## clean Rh(111), reaction [C6H5N]H* + Ru(EtCp)2 → [C6H5N]Ru(EtCp)* + EtCpH (Ru(EtCp)2 = bis(ethylcyclopentadienyl)ruthenium) at a full inhibitor layer of aniline (bound by aniline → C6H6N* + ½ H2; 3.0 per nm²), less one molecule per cell,, simulation cell cross-section 0.99 nm²
r2SCAN+rVV10 results
remark: not checked against measurements; r2SCAN+rVV10's magnetism here may be an artefact
reaction energy from the separated reactants to the adsorbed products: 1.11 eV

## bare W(110), reaction [C6H13F3NSi]* + Hf(NMe2)4 → NMe2* + [C6H13F3NSi]Hf(NMe2)3* (Hf(NMe2)4 = tetrakis(dimethylamido)hafnium) at a full inhibitor layer of (dimethylamino)dimethyl(3,3,3-trifluoropropyl)silane (bound by SiMe2(C2H4CF3)(NMe2) → SiC6H13NF3* + CH3*; 1.3 per nm²), 1.48 nm² cell
r2SCAN+rVV10 results
remark: not checked against measurements; other bonds change too; the reference layer relaxed to a lower form
reaction energy from the separated reactants to the adsorbed products: -0.60 eV

## a-SiO2 with a surface OH coverage of 4.1 per nm², reaction C5H10F3OSi* + H* → C5H11F3OSi at a full inhibitor layer of (dimethylamino)dimethyl(3,3,3-trifluoropropyl)silane (bound by SiMe2(C2H4CF3)(NMe2) + H* → SiC5H10F3* + C2H7N; 2.1 per nm²), simulation cell cross-section 1.45 nm²
rev-vdW-DF2//r2SCAN+rVV10 results
remark: r2SCAN+rVV10 missed its lab check on layers' densities and losses; one patch of a glass that a learned potential made; the reference surface relaxed to a lower form; the slab has a lower form
reaction energy before product desorption: 1.88 eV
ΔE_rxn (separated products): 2.67 eV
byproduct desorption energy, E_des: 0.79 eV

## bare Cu(111), reaction C4H7O2* + H2O → nPrCOOH + OH* at a full inhibitor layer of butanoic acid (bound by nPrCOOH → C4H7O2* + ½ H2; 6.1 per nm²), 1.48 nm² cell
r2SCAN+rVV10 results
remark: this method missed its lab check on layers' densities and losses
reaction energy from the separated reactants to the adsorbed products: 0.04 eV
net reaction energy with reactants and products at infinite separation: 0.94 eV
overall energy change from isolated reactants to isolated products (with annealing of the surface): 0.47 eV
byproduct desorption energy, E_des: 0.90 eV

## aminated monoclinic HfO2(001), with 3.8 bridging NH2 and 3.8 bridging OH per nm², reaction O-H* + HfCl4 → O-HfCl3* + HCl at a full inhibitor layer of butanethiol (bound by BuSH + NH2* → C4H9S* + NH3; 3.8 per nm²), less one molecule per cell,, 1.06 nm² cell
HSE06-D3(BJ)//r2SCAN+rVV10 results
remark: not checked against measurements; the slab has a lower form
net reaction energy with reactants and products at infinite separation: -0.46 eV

## Mo(110), with half a layer of O in threefold hollows (2×1), reaction MoO2Cl2 → MoO2Cl* + Cl*, 1.12 nm² cell
r2SCAN+rVV10 results
remark: not checked against measurements; other bonds change too; the path was followed in a higher electronic state
reaction energy from the separated reactants to the adsorbed products: -2.76 eV

## Si(110), with one H on each top Si atom, reaction Si-H* + Hf(MeCp)2Me(OMe) → Si-Hf(MeCp)2(OMe)* + CH4 (Hf(MeCp)2Me(OMe) = methoxo(methyl)bis(methylcyclopentadienyl)hafnium), 1.25 nm² cell
optB88-vdW//r2SCAN+rVV10 results
remark: not checked against measurements
reaction energy from the separated reactants to the adsorbed products: -0.85 eV
net reaction energy with reactants and products at infinite separation: -0.61 eV
overall energy change from isolated reactants to isolated products (with annealing of the surface): -0.82 eV
byproduct desorption energy, E_des: 0.24 eV

## amorphous MoO3 with 4.1 × 10¹⁴ OH/cm² (model of Mo native oxide), reaction Mo(C6H6)2 → C12H11Mo* + H* (by C-H scission, and then H2O leaves to the gas, taking the surface's OH with it), simulation cell cross-section 1.46 nm²
optB88-vdW//r2SCAN+rVV10 results
remark: not checked against measurements; a structure isn't fully relaxed; one patch of a glass that a learned potential made; other bonds change too; the path was followed in a higher electronic state
reaction energy to the adsorbed products relative to the separated reactants (annealed surface): -1.87 eV
byproduct desorption energy, E_des: 0.89 eV

## bare Ru(0001), reaction Ru(EtCp)2 → C14H17Ru* + H* (by C-H scission; Ru(EtCp)2 = bis(ethylcyclopentadienyl)ruthenium) at a full inhibitor layer of acetone (bound by acetone → C3H5O* + ½ H2; 4.4 per nm²), less one molecule per cell,, 1.57 nm² cell
r2SCAN+rVV10 results
remark: not checked against measurements; the inhibitors move aside, over an unknown barrier
reaction energy from the separated reactants to the adsorbed products: -0.98 eV

## amorphous InGaZnO4 with 6.9 OH per nm², reaction MoF6 → MoF5* + F* (with one of the surface's O pulled off it and onto the Mo), 1.16 nm² cell
ωB97M-V//r2SCAN+rVV10 results
remark: not checked against measurements; one patch of a glass that a learned potential made; other bonds change too; the slab has a lower form
reaction energy from the separated reactants to the adsorbed products: -2.47 eV

## TiN(100) (clean surface), reaction [C7H6O]* + Mo(CO)6 → [C7H6O]Mo(CO)5* + CO at a full inhibitor layer of benzaldehyde (bound by benzaldehyde → benzaldehyde*; 2.2 per nm²), less one molecule per cell,, simulation cell cross-section 1.78 nm²
optB88-vdW//r2SCAN+rVV10 results
remark: not checked against measurements; its electronic state is in doubt
reaction energy from the separated reactants to the adsorbed products: -0.55 eV
net reaction energy with reactants and products at infinite separation: -0.21 eV

## a-TiO2 with a surface OH coverage of 4.1 per nm², reaction [C5H7O2]* + TiCl4 → Cl* + [C5H7O2]TiCl3* at a full inhibitor layer of acetylacetone (enol) (bound by Hacac + OH* → C5H7O2* + H2O; 2.0 per nm²), less one molecule per cell,, simulation cell cross-section 1.46 nm²
optB88-vdW//r2SCAN+rVV10 results
remark: not checked against measurements; one patch of a glass that a learned potential made
reaction energy from the separated reactants to the adsorbed products: -0.42 eV

## TiC(100) (clean surface), reaction RuCp2 → Ru(C5H5)* + C5H5* (RuCp2 = bis(cyclopentadienyl)ruthenium), simulation cell cross-section 1.21 nm²
optB88-vdW//r2SCAN+rVV10 results
remark: not checked against measurements; the path was followed in a higher electronic state
reaction energy to the adsorbed products relative to the separated reactants (annealed surface): -0.66 eV

## wurtzite-structure (B4) CoO(0001) with 5.7 bridging OH per nm², standing in for the native oxide of cobalt, reaction Si(nPr)(OMe)3 → Si(nPr)(OMe)2* + OMe* (Si(nPr)(OMe)3 = trimethoxy(propyl)silane), simulation cell cross-section 1.40 nm²
rev-vdW-DF2//r2SCAN+rVV10 results
remark: not checked against measurements; this method nearly closes the oxide's gap
reaction energy to the adsorbed products relative to the separated reactants (annealed surface): -1.78 eV

## bare C54-TiSi2(001), reaction MoCl5 → MoCl4* + Cl* at a full inhibitor layer of bis(dimethylamino)dimethylsilane (bound by SiMe2(NMe2)2 → SiC4H12N* + C2H6N*; 1.3 per nm²), 1.57 nm² cell
rev-vdW-DF2//r2SCAN+rVV10 results
remark: not checked against measurements; other bonds change too; the inhibitors move aside, over an unknown barrier; the slab has a lower form
reaction energy from the separated reactants to the adsorbed products: -5.16 eV

## a-Si3N4 surface bearing 4.3 NH2 groups and 4.3 NH groups per nm², reaction N-H* + Hf(NMe2)4 → N-Hf(NMe2)3* + HNMe2 (Hf(NMe2)4 = tetrakis(dimethylamido)hafnium) at a full inhibitor layer of (3-aminopropyl)triethoxysilane (bound by APTES → SiC9H22NO3* + H*; 1.7 per nm²), simulation cell cross-section 1.16 nm²
ωB97M-V//r2SCAN+rVV10 results
remark: not checked against measurements; its edge-sharing tetrahedra may be unusually reactive; one patch of a glass that a learned potential made; the reference layer relaxed to a lower form; the slab has a lower form
reaction energy from the separated reactants to the adsorbed products: -1.47 eV